crystal  space group  method  result
titanium iridium antimonide (Ti6IrSb)  Pm-3  r2SCAN meta-GGA  absolute value of eQV_zz/h at the antimony nucleus 2.32 MHz; highest Sb NQR frequency 0.631 MHz
calcium titanium platinum germanide (Ca2TiPt3Ge4)  P-4m2  r2SCAN meta-GGA  absolute value of eQV_zz/h at the titanium nucleus 4.64 MHz; highest Ti NQR frequency 0.995 MHz
CuAlTeSe  Cc  r2SCAN meta-GGA  absolute value of eQV_zz/h at the aluminum nucleus 0.692 MHz; highest Al NQR frequency 0.204 MHz; main component Vzz of the EFG tensor at Te -19.6 ×10²¹ V/m²; ηQ(Te) 0.68; main component Vzz of the EFG tensor at Se -10.1 ×10²¹ V/m²; ηQ(Se) 0.98
barium manganese vanadium oxide (BaMnV2O8)  C2/m  r²SCAN+U  absolute value of eQV_zz/h at the manganese nucleus 7.00 MHz; highest Mn NQR frequency 2.00 MHz; main component Vzz of the EFG tensor at V 0.63 ×10²¹ V/m²; ηQ(V) 0.44; absolute value of eQV_zz/h at the vanadium nucleus 0.795 MHz; highest V NQR frequency 0.167 MHz
niobium molybdenum tin silicide (Nb4MoSn2Si)  I4/mcm  r2SCAN meta-GGA  absolute value of eQV_zz/h at the molybdenum nucleus 3.07 MHz; highest Mo NQR frequency 0.920 MHz; main component Vzz of the EFG tensor at Sn 10.2 ×10²¹ V/m²; ηQ(Sn) 0.24; main component Vzz of the EFG tensor at Si 3.89 ×10²¹ V/m²; ηQ(Si) 0.00
Cs3IBr  P2_1/m  r²SCAN+rVV10  absolute value of eQV_zz/h at the bromine nucleus 3.84 MHz; highest Br NQR frequency 2.18 MHz
Hg3GeS2F6  P-3m1  r²SCAN+rVV10  absolute value of eQV_zz/h at the sulfur nucleus 11.8 MHz; highest S NQR frequency 5.90 MHz; main component Vzz of the EFG tensor at F 13.2 ×10²¹ V/m²; ηQ(F) 0.21
calcium rhodium iridium boride (Ca2Rh4IrB4)  Fmmm  r2SCAN meta-GGA  absolute value of eQV_zz/h at the boron nucleus 0.889 MHz; highest B NQR frequency 0.511 MHz